Computed values

[HSE06] SrPdNiZn(112̄0) surface (R3m, #160), 4.3 Å thick film: density of states within about 0.2 eV of the Fermi level = 0.417 states/eV per atom
[r2SCAN+SOC] LaIrIn2 (Cmcm), (001) surface, 12.2 Å film: density of states within about 0.2 eV of the Fermi level = 0.595 states/eV per atom